## α-AlF3(01-12) with one extra AlF3 formula unit, reaction Al* + 3 F* + 2 HCl(g) → AlFCl2(g) + 2 HF(g) at the added Al atom (originally bonded to 5 F), 1.92 nm² supercell
HSE06-D3(BJ)//r2SCAN+rVV10 results
remark: r2SCAN+rVV10 missed its lab check on which materials etch
overall reaction energy, normalized per atom removed: 3.50 eV